Simulation summary

Q: What does LDA give for diamond-cubic Ge (space group Fd-3m) (at 1.5 GPa) (remark: doubtful)?
A: The crystal density is 5.550 g/cc.
Experiment gives Ge (α, Fd-3m) at ambient pressure a density of 5.32 g/cm³.

Q: What does r2SCAN give for LuAl2GaO6 (space group R3, no. 146)?
A: The direction-averaged hole mass mh (harmonic mean) is 3.184 m_0.

Task: estimate the HSE06@PBE result for Pb2SnHfO6 (space group R3m) (-3% uniaxial strain along [11-20]) (remark: doubtful: the step to a band edge, which was taken from another method's bands, may not hold here).
Answer: theoretical Eg^dir 4.430 eV

Task: estimate the LDA result for BaCaF2Cl2 (space group P4mm, no. 99) (-0.8% axial strain in the [001] direction).
Answer: theoretical Eg^dir 4.776 eV

Task: estimate the Tersoff (force field) result for Ge2Si (space group Pmn2_1, no. 31).
Answer: volume per atom 21.7 Å^3/atom

Q: What does GFN1-xTB (tight binding) give for PbRu3O8 (space group Cmmm) (-0.5% biaxial strain in the (001) plane)?
A: The total energy per atom referenced to zero strain is 0.072 meV/atom and the direction-averaged in-plane stress σip (positive for tension) is -0.640 GPa.

Q: What does PET-OMat-S (machine-learned potential) give for CeLaCo2Si2 (space group P4mm, no. 99) ((001) in-plane biaxial strain of +1%)?
A: The total energy per atom referenced to zero strain is 1.980 meV/atom and the direction-averaged in-plane stress σip (positive for tension) is 1.481 GPa.

Q: What does CHGNet 0.3.0 (machine-learned potential) give for a two-dimensional crystal of MoSe2 (ε_biax = +0.5% in plane) (remark: without LO-TO splitting)?
A: The maximum zone-center phonon frequency (no LO-TO splitting) is 281 cm^-1.

Q: What does r2SCAN+D3(BJ) give for MgCdPI (space group P3m1, no. 156) (+1% (0001) biaxial strain, out-of-plane dimension fixed)?
A: The total energy per atom referenced to zero strain is 2.004 meV/atom and the direction-averaged in-plane stress σip (positive for tension) is 1.051 GPa.

Q: What does PBEsol give for RuCoNi (space group P3m1, no. 156) (in the RuCoRh lattice)?
A: The mean NN distance is 2.563 angstrom and the average Ni-site bond length (12 nearest neighbors) is 2.610 angstrom.

Q: What does PET-MAD-S 1.6 (machine-learned potential) give for Zr5CuPb3 (space group P6_3/mcm, no. 193) ((10-10) in-plane biaxial strain of +1%)?
A: The volume per atom is 22.2 Å^3/atom.

Task: estimate the PBEsol result for CoAgAl2 (space group P4/mmm, no. 123).
Answer: electronic density of states near the Fermi level (within about 0.2 eV) 0.345 states/eV per atom, Fermi velocity averaged over the Fermi surface 6.187 10⁵ m/s, DOS spin polarization near EF 3.75 % and largest atomic spin magnetic moment 0.524 Bohr magnetons

Q: What does r2SCAN give for ScInGa2O6 (space group R3) (+1.6% biaxial strain in the (0001) plane)?
A: The theoretical energy gap is 2.97 eV.

Task: estimate the PBE result for Nd2Ni3SiGe4 (space group Ibam, no. 72).
Answer: volume per atom 17.1 Å^3/atom

Q: What does PET-OMAD-S (machine-learned potential) give for MoGeSi (space group I4mm, no. 107) ((001) in-plane biaxial strain of -3%)?
A: The volume per atom is 13.4 Å^3/atom.

Task: estimate the HSE03 result for Na2CdPbO4 (space group I-4m2, no. 119) (at a pressure of 3 GPa).
Answer: theoretical Eg^dir 2.446 eV

Q: What does PBEsol give for TaSiC2 (space group P3m1, no. 156) ((0001) in-plane biaxial strain of +2.4%)?
A: The cell length a is 3.270 angstrom, the c is 16.26 angstrom, the crystal density is 7.710 g/cc, the mean NN distance is 1.973 angstrom, the shortest C nearest-neighbour distance is 1.903 angstrom and the maximum first-shell bond length around carbon is 2.133 angstrom.

Task: estimate the rev-vdW-DF2 result for PtWSe4 (space group P2/m, no. 10) (in the PtWS4 lattice).
Answer: electronic density of states near the Fermi level (within about 0.2 eV) 0.612 states/eV per atom

Task: estimate the revPBE result for a two-dimensional crystal of C (-2% in-plane uniaxial strain perpendicular to the shortest lattice vector) (remark: doubtful: the k-mesh, or the interpolation on it, may be too coarse).
Answer: total energy per atom referenced to zero strain 11.65 meV/atom and in-plane uniaxial stress (+ tensile, − compressive) -6.800 N/m

Q: What does r2SCAN give for Ca6AuSiN2 (space group Fm-3m)?
A: The volume per atom is 22.1 Å^3/atom.

Q: What does rev-vdW-DF2 give for LiGaTe2 (space group R3m, no. 160)?
A: The electronic density of states near the Fermi level (within about 0.2 eV) is 0.444 states/eV per atom and the Fermi velocity averaged over the Fermi surface is 5.731 10⁵ m/s.

Q: What does r2SCAN give for Ba3TaTi2O9 (space group P4/mmm)?
A: The volume per atom is 13.2 Å^3/atom.

Q: What does PET-OMat-S+D3(BJ) (machine-learned potential) give for BiSbSeTe2 (space group R3m) (remark: without LO-TO splitting)?
A: The maximum zone-center phonon frequency (no LO-TO splitting) is 172 cm^-1.

Task: estimate the optB88-vdW result for L12 FeNi3 (space group Pm-3m) (+1.5% uniaxial strain along [001]).
Answer: net magnetization 1.16 μB/atom
Measurements on unstrained Fe0.25Ni0.75 (Pm-3m) find a saturation moment per atom of 1.22 μB (single crystal, 300 K, atomically ordered, volume magnetization).